{"formula": "hexagonal perovskite Ba3MgSb2O9", "xc": "r2SCAN (on a learned potential's structures, which DFT didn't relax again where its forces were small, with any size correction from that potential's own relaxations)", "O vacancy migration barrier [eV]": 2.04}